First-principles data

[r2SCAN] amorphous InGaZnO4 of low density (5.53 g/cm³), In atom (bonded to 5 O; 3.81 Å from the defect) at interstitial H (charge -1; as H on metal; nearest metals Zn at 1.6 Å, Zn at 1.7 Å, Zn at 2.9 Å, Zn at 3.1 Å and In at 3.3 Å) (remark: not checked against measurements; a learned potential made the glass; usually not the lowest form at this charge; without the cell's charged background, about 0.2 eV higher per unit of positive charge; with the core hole its sign may differ): In 1s BE shift (initial state only) vs. mean In BE of the defect-free film = -0.13 eV, ΔEB(In 1s, initial state) with respect to the same site in the defect-free cell = -0.04 eV